Computed values

- SrSeO4 [F-43m]: PBEsol ΔH_f -1.41 eV atom⁻¹ [measured: SrSeO4 (P21/c): formation enthalpy -1143 kJ/mol (298 K)]
- zinc blende SiC: GW (G0W0@LDA) computed smallest direct gap 5.655 eV [measured: smallest direct gap 6.0 eV (3C, 298 K)]
- CuZn3O4 [Cm]: MACE-MPA-0 (machine-learned potential) G_H 30.50 GPa, Young's modulus (Voigt–Reuss–Hill average) 84.53 GPa, Poisson's ratio (Hill) 0.386, longitudinal acoustic velocity (polycrystalline average) 5.484 km s⁻¹, aggregate shear-wave velocity V_S 2.364 km s⁻¹, θ_D from the mean sound velocity 344.4 K
- CaI2 [Pnnm], +1.6% [010] uniaxial strain: r2SCAN computed smallest direct gap 3.937 eV
- HfSnGe2O8 [P2/m]: SevenNet-0 (machine-learned potential) V/N 11.2 A^3/atom
- RhCo [P-6m2], +2% biaxial strain in the (0001) plane: PBE net magnetization 1.31 μB/atom
- WSeTe [P6_3mc]: optB88-vdW reciprocal of the direction-averaged inverse hole effective mass 0.948 mₑ
- Hf2TaNbC4 [C2/m], -1.5% (001) biaxial strain: PBEsol electronic DOS in a window of about ±0.2 eV centered on the Fermi energy 0.281 states/eV per atom, strain energy 11.37 meV atom⁻¹, average of the two in-plane principal stresses (tension taken as positive) -10.76 GPa
- HfWO4 [Pc]: PBE V/N 11.7 A^3/atom
- NaLiTaNbO6 [R3], -0.8% (0001) biaxial strain: PBE CBM effective mass 1.43 mₑ
- wurtzite GaN [P63mc], +1% biaxial strain in the (0001) plane: GW (G0W0@PBE) computed band-gap energy 2.66 eV [measured: unstrained GaN (wurtzite, P63mc): band gap 3.42 eV]
- Ga3InAs3Sb [Cm]: PBEsol V/N 25.6 A^3/atom
- Zr2CrSi6 [C222], keeping the Ti2CrSi6 lattice: r2SCAN+rVV10 (remark: doubtful: the average over energy may be far from the value at the Fermi level itself, and can even change the other way) electronic DOS in a window of about ±0.2 eV centered on the Fermi energy 0.290 states/eV per atom
- CsCoMnF6 [Imma]: PBE+U length of lattice vector a 7.320 Å, unit cell dimension b 7.771 Å, c-axis length 10.46 Å
- Er2Cr3Cu [Cmmm]: PBE ΔH_f 0.29 eV atom⁻¹
- AlB2-type MgB2 [P6/mmm], +4.5% [1-100] uniaxial strain: PBEsol+D3(BJ) (remark: without LO-TO splitting) maximum zone-center phonon frequency (no LO-TO splitting) 696 cm^-1